Computed values

PET-OMAD-S (machine-learned potential) run on Mg5AgIn4 (P4/mmm, #123), neutral Mg antisite on the Ag site, pure-element reservoirs, 40-atom supercell finished: formation enthalpy = 0.68 eV
DFT (PBEsol) run on Ca3Mg2Al (Cmmm, #65), neutral Al vacancy defect, pure-element reservoirs, 36-atom supercell (remark: doubtful) finished: formation enthalpy = 0.78 eV
HISS run on Co2Pt (I4/mmm, #139), (110) facet, 9.3 Å thick film (remark: doubtful: the cells may be in different spin or electronic states, so their differences needn't come from the stated change) finished: maximum spin magnetic moment on a single atom = 2.327 Bohr magnetons
HSE06+D3(BJ) run on In4Ga4Se7Te (P1, #1), Tl-on-In substitution (site 1 of 4), 1 of 8 replaced (remark: doubtful: it includes the strain energy of another functional's geometry) finished: ΔE_sub = 0.80 eV
DFT (PBEsol) run on RhCo3 (P6_3/mmc, #194) finished: calculated Eg = 0.00 eV
DFT (PBEsol) run on inverse spinel NiFe2O4 (Imma), Cu substituting for Ni, 1 in 4 (remark: doubtful) finished: N(E) within ~0.4 eV of EF = 0.609 states/eV per atom, spin polarization near EF = -63.34 %, net spin magnetization integrated over the cell = 17.08 Bohr magnetons, maximum spin magnetic moment on a single atom = 3.240 Bohr magnetons
hybrid DFT (HSE06) run on Ag2SiSeTe2 (Cmc2_1, #36), (010) facet, 11.1 Å thick film finished: valence band maximum below the vacuum level = 5.56 eV
hybrid DFT (HSE06) run on LaPtAlSi2 (I4mm, #107), (100) facet, 13.0 Å thick film finished: work function Φ = 3.93 eV
DFT (PBEsol) run on V8Cr3W (C2/m, #12) finished: mass density = 8.154 g/cm^3, mean NN distance = 2.492 Å, unit-cell edge length a = 8.466 Å, b-axis lattice constant = 5.863 Å, unit-cell edge length c = 6.485 Å, β (conventional cell) = 109.0 deg
DFT (r2SCAN) run on NbMo4Pt2Cu (P-4m2), Mn substituting for Cu, 1 in 4 finished: ΔE_sub = -0.44 eV
Stillinger-Weber (force field) run on Zn2CdHgTe2Se2 (C2, #5) finished: G_VRH = 25.04 GPa, Young's modulus (Voigt–Reuss–Hill average) = 65.77 GPa, ω_max(Γ) of the simulation cell = 300.6 1/cm, alloy formation enthalpy from the I-42m parent compounds Zn2CdHgSe4 and Zn2CdHgTe4 = 7.716 meV per atom, Voigt-Reuss-Hill Poisson ratio ν_VRH = 0.313, longitudinal sound velocity vl (polycrystalline) = 3.811 km/s
DFT (r2SCAN) run on Ag4SiSe4 (Cm, #8) finished: cell volume per atom = 22.8 Å^3/atom